DFT results

GeYZr (#129)
functional: PET-MAD-S 1.6 (machine-learned potential)
Hill shear modulus: 44.30 GPa
polycrystalline Young's modulus (Hill): 111.4 GPa
elastic constant C11: 122.9 GPa
elastic constant C12: 67.20 GPa
elastic constant C13: 42.16 GPa
elastic constant C33: 139.3 GPa

V4Ru3Co (P4/mmm), Mo substituting for Ru (8-fold site), 1 in 12
functional: r2SCAN+rVV10
electronic density of states near the Fermi level (within about 0.4 eV): 0.934 states/eV per atom
spin polarization near the Fermi level: 48.23 %
net magnetic moment of the simulation cell (spin only): 14.96 μ_B
maximum local spin moment: 1.513 μ_B

GeNdSc (#139)
functional: DFT (r2SCAN)
net magnetization: 1.36 μB per atom

CaCl2Cs2I2 (#139), tellurium substituting for iodine (TeI), substitution level 1/10
functional: DFT (r2SCAN)
remark: doubtful
c-axis lattice parameter: 19.17 Å

Zr2Se3Te, neutral Te vacancy in a sheet, 36-atom cell
functional: hybrid DFT (HSE06)
remark: doubtful
work function Φ: 4.77 eV

CoNi3Pt(110) slab (#107), thickness t = 5.5 Å
functional: hybrid DFT (HSE06)
net magnetization: 1.06 μB per atom

Cl2HLa (#194), neutral lithium at an interstitial site (Li(i)), 32-atom cell, chemical potentials of the pure elements
functional: MACE-MPA-0+D3(BJ) (machine-learned potential)
formation energy: -0.71 eV

Ba2O5Zr2 (#123), calcium substituting for barium (CaBa) (8-fold site), substitution level 1/8
functional: hybrid DFT (HSE06)
computed largest gap near EF: 2.639 eV

AlAu(100) slab (#62), thickness t = 9.3 Å
functional: rVV10
γ_surf: 1.21 J/m2

Ba2Ga3Mg6 (#157)
functional: DFT (r2SCAN)
a-axis lattice constant: 8.660 Å
c-axis lattice parameter: 4.664 Å

titanium(IV) telluride (#186), ultrathin sheet, number of layers: 1
functional: r2SCAN+D3(BJ)
average nearest-neighbour interatomic distance: 2.768 Å
z_max − z_min of the atomic positions: 3.434 Å
a-axis lattice constant: 3.760 Å

tetragonal strontium hafnium oxide, tantalum substituting for strontium (TaSr), substitution level 1/8
functional: DFT (PBEsol)
net magnetic moment of the simulation cell (spin only): 3.001 μ_B
maximum local spin moment: 1.674 μ_B

BeI4Zn (#5), selenium substituting for iodine (SeI), substitution level 1/24
functional: HSE06+D3
computed largest gap near EF: 2.306 eV
computed gap between the highest occupied and lowest unoccupied levels: 1.767 eV
net magnetic moment of the simulation cell (spin only): 1 μ_B
maximum local spin moment: 0.501 μ_B

CoGe2O6Sr(001) slab (#15), thickness t = 10.5 Å
functional: hybrid DFT (HSE06)
remark: doubtful: the result may have an error that comes from the set-up or the analysis
maximum local spin moment: 2.701 μ_B

Sr2RuZnO6 (C2/m), Hg substituting for Zn, 1 in 4
functional: DFT (r2SCAN)
electronic density of states near the Fermi level (within about 0.4 eV): 0.329 states/eV per atom
spin polarization near the Fermi level: 91.89 %
net magnetic moment of the simulation cell (spin only): 8 μ_B
maximum local spin moment: 1.245 μ_B

Cu4Si(110) slab (#87), thickness t = 7.9 Å
functional: DFT (LDA)
work function Φ: 4.10 eV

PbMnBr4 (P2/m)
functional: HSE06+D3
a-axis lattice constant: 6.393 Å
lattice parameter b: 4.090 Å
c-axis lattice parameter: 7.370 Å
crystallographic density Dx: 5.017 g/cm3
average nearest-neighbour interatomic distance: 2.773 Å
lattice parameter β (conventional cell): 92.07 deg

CoNi3Cu2 (P4mm)
functional: DFT (LDA)
electronic density of states near the Fermi level (within about 0.2 eV): 1.216 states/eV per atom
spin polarization near the Fermi level: -64.26 %
maximum local spin moment: 1.597 μ_B

CuGaSr2 (#160)
functional: DFT (r2SCAN)
electronic density of states near the Fermi level (within about 0.2 eV): 0.747 states/eV per atom
average vF: 3.356 10⁵ m/s

dipotassium hexabromoosmate(001) slab (#12), thickness t = 11.9 Å
functional: HSE12
remark: doubtful: it includes the strain energy of another functional's geometry
γ_surf: 0.05 J/m2

Sc8Y (#139)
functional: DFT (PBEsol)
elastic constant C33: 71.36 GPa
elastic constant C44: 36.74 GPa
Poisson's ratio νH in the Hill approximation: 0.295
vL (polycrystal): 5.016 km s⁻¹
polycrystalline shear wave velocity: 2.704 km s⁻¹
Debye temperature from elastic constants: 310.1 K

CaSiSr(110) slab (#216), thickness t = 5.2 Å
functional: evGW0@r2SCAN
computed electronic band gap: 1.37 eV

NbV2 (#194), molybdenum substituting for vanadium (Mo(V)) (6-fold site), Mo doping level: 4.17%
functional: DFT (r2SCAN)
a-axis lattice constant: 5.113 Å
c-axis lattice parameter: 8.034 Å
doped-site bond distance d_avg, averaged over the 6 nearest neighbours: 2.525 Å
lattice volume change on a per-atom basis: 0.559 %

AgCd2GaS2Se2 (Pm), Al substituting for Ga, 1 in 4
functional: PET-OMAD-S (machine-learned potential)
substitution energy: -0.72 eV